Simulation summary

We ran rev-vdW-DF2 on Rh(100)-adsorbed Rh(CH<sub>3</sub>C(O)CHC(CH<sub>2</sub>)O)(CO)<sub>2</sub> and found that its longest intra-adsorbate Rh-C bond length is 2.03 Å.